{"compound": "Ta3WCu4Al4", "space_group": "Cm, #8", "method": "DFT-PBEsol", "DOS within ~0.4 eV of E_F [states/eV per atom]": 0.425}